Computed values

BiCr8Mo7F48 (No. 148); r2SCAN+U; spin-phonon shift at Γ 11 cm⁻¹; lowest optical vibration at Γ in either order 50 cm⁻¹